Calculated properties

Compound & Space group & Theory & Shortest distance from Ag to another atom [Å] \\
\hline
silver difluoride & No. 14 & PBE+D3(BJ) & 2.092 \\
Ag$_3$In & No. 8 & DFT-PBEsol & 2.812 \\